CuI (F-43m), in tension along [110], other stresses relaxed by r2SCAN meta-GGA (remark: past the first instability in r2SCAN) -> min. Cu-I distance at max. stress (neighbors defined at zero strain) 2.57 Å, max. Cu-I interatomic distance at max. stress (zero-strain neighbor list) 2.81 Å